Task: estimate the PBE result for Cd3HgS2Se2 in Cm.
Answer: hole effective mass mh* harmonically averaged over directions 0.165 m_0

Task: estimate the mBJ result for PbTe2O5 in P2_1/c.
Answer: calculated energy gap 3.43 eV

Q: What does PET-MAD-S 1.6 (machine-learned potential) give for GaAlP2 in P3m1?
A: The lowest zone-centre optic mode frequency (negative when imaginary) is 72.20 cm-1.

Task: estimate the PBEsol result for cubic CsMnF3.
Answer: ΔHf -2.53 eV per atom

Q: What does r2SCAN give for Ta3Nb2C5 in R-3m?
A: The density of electronic states g(E) within roughly 0.2 eV on either side of the Fermi level is 0.334 states/eV per atom.

Task: estimate the SevenNet-l3i5 (machine-learned potential) result for GaAlN2 in P3m1 (in the unit cell of InAlN2).
Answer: Hill-averaged shear modulus GH 90.20 GPa, Young's modulus (Voigt–Reuss–Hill average) 206.7 GPa, c11 235.3 GPa, c12 49.96 GPa, c13 22.49 GPa and c33 218.5 GPa

Q: What does LAK give for RuCoPdSi6 in Imm2?
A: The density of electronic states g(E) within roughly 0.2 eV on either side of the Fermi level is 0.186 states/eV per atom.

Task: estimate the SevenNet-l3i5 (machine-learned potential) result for VCrRu2N4 in P3m1 (remark: doubtful: it relaxed to a cell whose proportions differ from the given one's by over 8%).
Answer: ΔHf -0.09 eV per atom

Task: estimate the PBE result for Mg2Bi in P6/mmm.
Answer: mean atomic volume 26.3 Å3/atom

Q: What does r2SCAN give for Ga2NSb in R3m?
A: The mean atomic volume is 19.2 Å3/atom.

Q: What does MACE-MPA-0 (machine-learned potential) give for TiSiO4 in Cmmm (+2% [001] uniaxial strain)?
A: The mean atomic volume is 9.3 Å3/atom.

Task: estimate the PBEsol result for NbCrP8 in C2.
Answer: ΔHf -0.38 eV per atom

Q: What does RPBE give for Ni3Cu3Sn2 in Pm (+0.75% [001] uniaxial strain)?
A: The calculated energy gap is 0.00 eV.

Q: What does PBE give for SnWO5 in Pmn21?
A: The ΔHf is -1.78 eV per atom.

Task: estimate the PBEsol result for hexagonal Na3Sb in P63/mmc (+1% uniaxial strain along [1-100]).
Answer: strain energy Es 0.131 meV atom⁻¹ and uniaxial tensile stress (negative in compression) 0.369 GPa

Q: What does SevenNet-0 (machine-learned potential) give for AuGaSeTe in R3m (under biaxial strain of +1% in the (0001) plane)?
A: The mean atomic volume is 29.0 Å3/atom.